DFT results

Si–O bond cleavage in Si(OSiH3)(OH)F-OSiH3 (SiO2 cluster model) by HF with HCl in aqueous solution, associative reaction path, 1 M etchant as a preformed complex, 3 added explicit waters; ωB97M-V/SMD//B3LYP-D4 (remark: this method missed its lab check); Gibbs free energy of association of the separated reactants into the reactant complex at 25 °C: 19.1 kJ mol⁻¹; ΔG at 25 °C from the separated reactants to the first transition state (Si–F bond formation with hydrogen transfer): 46.9 kJ mol⁻¹; Gibbs energy change from the separated reactants to the first intermediate (adduct) at 25 °C: 38.2 kJ mol⁻¹; ΔG of the second intermediate vs. separated reactants (adduct, 25 °C): 32.8 kJ mol⁻¹; TS3 free energy vs. free reactants (Si-O bond rupture, 25 °C): 36.9 kJ mol⁻¹; free energy of the product complex with respect to the isolated reactants at 25 °C: 10.9 kJ mol⁻¹
the aqueous cleavage of the Ge-Ge bond of Ge(OH)-Ge at a corner of a ten-atom cage cut from germanium and capped with H, as on a (111) face (a cluster model of germanium) by HF, 3 further explicit waters, etchant at 1 mol/L, associative path; ωB97M-V/C-PCM//B3LYP-D4 (remark: this method missed its lab check); Gibbs free energy of association of the separated reactants into the reactant complex at 25 °C: 23.5 kJ mol⁻¹; relative Gibbs energy of TS1 (Ge-F formation, 25 °C, separated reactants taken as zero): 125.3 kJ mol⁻¹; Gibbs energy change from the separated reactants to the first intermediate (adduct) at 25 °C: 96.7 kJ mol⁻¹; Gibbs free energy of the second intermediate (bond cleaved, new group on the central atom) relative to the separated reactants at 25 °C: 136.4 kJ mol⁻¹; G(TS3, H transfer) − G(isolated reactants) at 25 °C: 136.3 kJ mol⁻¹; free energy of the product complex with respect to the isolated reactants at 25 °C: 28.2 kJ mol⁻¹